First-principles data

| formula | space group | system | functional | remark | result |
|---|---|---|---|---|---|
| tetragonal intermetallic TaNbCo₆ | No. 123 | uniaxially strained by +4.5% along [001], zero transverse strain | PBEsol | doubtful | ΔE vs. the undeformed cell 27.24 meV per atom |
| TaNbN2 | P-6m2 | - | PET-OMat-S (machine-learned potential) | - | single-crystal elastic constant C44 194.2 GPa; Poisson's ratio (Voigt–Reuss–Hill average) 0.231; speed of sound (longitudinal, polycrystalline) 7.399 km s⁻¹; polycrystalline transverse sound velocity 4.379 km s⁻¹; elastic-constant Debye temperature TD 648.9 K |
| manganese iodide (MnI₂) | - | two-dimensional crystal, uniaxial strain εxx = -2%, x ∥ shortest lattice vector | PBEsol | - | hole eff. mass (directional harmonic avg.) 0.518 m0; largest single-site spin moment (m_max) 4.286 μB; ΔE vs. the undeformed cell 2.024 meV per atom; uniaxial membrane stress (negative in compression) -0.672 N/m |
| tetragonal cadmium tin sulfide (CdSn₃S₄) | No. 99 | - | rev-vdW-DF2 | - | lattice constant a 7.045 Å; length of lattice vector c 3.993 Å; crystal density 5.000 g/cm3; mean nearest-neighbour (NN) spacing 2.656 Å; minimum first-shell coordination distance d_min of Cd 2.582 Å; maximum distance from Cd to its first-shell neighbors 2.582 Å |
| rhombohedral intermetallic Co₂PdNi₄ | No. 166 | - | PET-OMat-S (machine-learned potential) | - | ΔHf 0.1 eV/atom |
| hexagonal intermetallic CuPt | No. 187 | - | r²SCAN | - | density of states within about 0.2 eV of the Fermi energy 0.390 states/eV per atom; Fermi velocity averaged over the Fermi surface 8.097 10⁵ m/s |
| tetragonal aluminum tantalum oxide (AlTaO₄) | No. 119 | - | r²SCAN | doubtful | me* 0.59 m0 |
| orthorhombic molybdenum iron boride (MoFeB₂) | No. 26 | biaxially strained by +2% in the (100) plane | PBEsol | - | lattice constant a 2.931 Å; b-axis length 4.413 Å; length of lattice vector c 5.782 Å; crystal density 7.699 g/cm3; mean nearest-neighbour (NN) spacing 1.993 Å; minimum first-shell coordination distance d_min of Mo 2.269 Å |
| CsCl-type AgLa | Pm-3m | +1% biaxial strain in the (001) plane | PBE | - | density of states within about 0.2 eV of the Fermi energy 1.100 states/eV per atom; Fermi velocity averaged over the Fermi surface 4.384 10⁵ m/s; ΔE vs. the undeformed cell 0.499 meV per atom; mean in-plane stress σ∥ (positive = tensile) 0.238 GPa |
| trigonal MgGe₂ZrO₅ | No. 156 | biaxially strained by +0.75% in the (0001) plane | LDA | doubtful | me* 0.71 m0 |
| trigonal Zn₄SSe₂Te | No. 156 | - | SevenNet-0 (machine-learned potential) | without LO-TO splitting | highest phonon wavenumber at q = 0 (without LO–TO splitting) 259 cm⁻¹ |
| orthorhombic hafnium tantalum silicide (HfTa₂Si₆) | No. 21 | biaxially strained by +0.8% in the (010) plane | SCAN | - | density of states within about 0.2 eV of the Fermi energy 0.208 states/eV per atom |